According to r2SCAN+rVV10, the etch step (*O)3Hf(OH) + HCl(g) → (*O)3HfCl + H2O(g) (HCl replacing OH; Hf in place of the reacting Si atom) on α-cristobalite SiO2(101) with 4.9 single silanols per nm² (1.63 nm² cell) (remark: the saddle covers only a later part of the step) has a zero-point correction to the activation barrier (from the start of the path) of -0.02 eV and a change in zero-point energy from the separated reactants to the transition state of 0.16 eV.

At the LAK on r2SCAN geometries level, an In atom (bonded to 6 O; 2.58 Å from the defect) at interstitial H (charge +1; as a hydroxyl; nearest metals In at 2.6 Å, Zn at 2.6 Å, In at 2.6 Å, Ga at 2.7 Å and Zn at 2.9 Å) in InGaZnO4 (amorphous, quench rate = 3 K/ps) (remark: such values missed their lab check, which had only other elements; a learned potential made the glass; includes a lasting rearrangement of the glass) shows an indium-115 quadrupolar coupling C_Q of 219 MHz.

According to PBEsol on HSE06 geometries, the F_{O}–V_{O} center in monoclinic HfO2 [P2_1/c] (charge 0, spin 1/2, on the O site with 4 Hf at a mean 2.20 Å and the O site with 3 Hf at a mean 2.08 Å, about C1 symmetry, nucleus: Hf with 6 O at 2.04 to 2.25 Å, 3.29 Å from the atom with the most spin) has a Voronoi atomic spin population ρ of 0.067 electrons.

At the r2SCAN+rVV10 level, the reaction SiH2Cl2(g) → SiHCl2* + H* (dissociative adsorption) at two top atoms that surface each other across a trough (bare Si and bare Si) on otherwise H-terminated Si(110) (in-plane supercell area 1.25 nm²) shows a product-state bond length of the newly formed Si–Si bond of 2.36 Å and a bond distance of the new H-Si bond in the product state of 1.49 Å.

At the RPBE on r2SCAN geometries level, the I2-type stacking fault in the (0001) plane of random substitutional hcp Ru0.917Mo0.083 (local composition same as the bulk alloy (unsegregated)) (remark: the same calculation in r2SCAN missed its lab check) shows a fault energy of 556 mJ/m².

According to HSE06 on r2SCAN geometries, an In atom (bonded to 6 O at 2.16 to 2.40 Å) in amorphous oxide with a metal composition of In:Ga:Zn = 5:1:3 (quenched, defect-free, sample ID 1) (remark: such values missed their lab check, which had only other elements; a learned potential made the glass) has an indium-115 quadrupolar coupling C_Q of 167 MHz.

According to transition-state theory on optB88-vdW//r2SCAN+rVV10, the reaction Ru(dmbd)(CO)3 → C9H9O3Ru* + H* (by C-H scission; Ru(dmbd)(CO)3 = tricarbonyl(2,3-dimethylbutadiene)ruthenium) at a full inhibitor layer of bis(dimethylamino)dimethylsilane (bound by SiMe2(NMe2)2 → SiC6H17N2* + ½ H2; 1.9 per nm²) on bare Ru(0001) (1.57 nm² cell, gas at 10 Pa) (remark: not checked against measurements; an unconfirmed saddle; the inhibitors move aside, over an unknown barrier; with estimated vibrations) has an Arrhenius parameter E_a for the rate constant from the adsorbed state at 250 °C of 1.34 eV, a log10(k/s⁻¹) from the adsorbed state at 250 °C of -1.2, a log10 of the reverse rate constant in s⁻¹ at 250 °C of 6.1 and a base-10 logarithm of the reactive sticking coefficient, 250 °C of -14.1.

At the scalar-relativistic r2SCAN level, the F–Hg pair (neutral atoms, isolated) (lowest state found, E(AB) − E(A) − E(B)) (remark: not checked against measurements) shows a V(r = 0.6 Å) of 610.7 eV, a V(r = 0.7 Å) of 354.0 eV, a V(r = 0.8 Å) of 213.1 eV, a V(r = 0.9 Å) of 131.2 eV, a V(r = 1 Å) of 81.37 eV and a V(r = 1.1 Å) of 50.27 eV.

At the r2SCAN+rVV10 level, a free-standing (110) film of 8 cation layers cut from monoclinic (P21/c) Hf0.5Zr0.5O2 (Hf and Zr in alternate planes, bare) (remark: not checked against measurements) shows an avg. O bond length (O CN = 2, lower-E_vac side) of 1.99 Å, a mean Bader partial charge of O with cation coordination number 2 at the lower-vacuum-level termination of -1.24 e, an avg. O bond length (O CN = 3, lower-E_vac side) of 2.11 Å and a mean Bader partial charge of O with cation coordination number 3 at the lower-vacuum-level termination of -1.31 e.

According to r2SCAN ΔSCF, amorphous Ga-Zn-O with Ga:Zn = 1:2 (quenched, defect-free, sample ID 1) (remark: such values missed their lab check; a learned potential made the glass) has a shift of the average ΔBE (O 1s − Ga 2p) from its value in crystalline β-Ga2O3 of -0.09 eV and a Δ[E_B(O 1s) − E_B(Zn 2p)] (mean binding energies, relative to crystalline ZnO) of -0.19 eV.

According to ωB97M-V//ωB97X-D3(BJ), the gas-phase dissociative electron attachment e⁻ + CoCl2(NMe3) → CoCl(NMe3) + Cl⁻ (remark: not checked against measurements) has an E_th (thermochemical, 0 K) of 0.19 eV.

According to ωB97X-D3(BJ), gaseous MoCl3(NEt2)⁺ (doublet, cation of: trichloro(diethylamido)molybdenum) has a net Hirshfeld charge on the Mo atom of 0.75 e, a lowest Cl Hirshfeld atomic charge of -0.05 e, a most positive Hirshfeld charge on a single Cl atom of -0.02 e, a stockholder (Hirshfeld) charge of the diethylamido ligand of 0.36 e, a Hirshfeld atomic spin population of molybdenum of 0.83 and a lowest Hirshfeld spin population on a single Cl atom of 0.05.